compound, system, method, remark, "E_TS − E_IS, with the reactants adsorbed separately as the initial state [eV]"
step MoO2I2* + Al* → MoO2I* + AlI* on Mo(321) with a preadsorbed Al coverage of 5.4 nm⁻², lateral cell area: 1.11 nm², RPBE//rev-vdW-DF2, it may split as it lands, 0.14
reaction of adsorbed cyclo[C(C)CHCHCHCH] with adsorbed O to adsorbed cyclo[C(C)CCHCHCH] and OH on Ru(0001), -, RPBE//rev-vdW-DF2, -, 1.89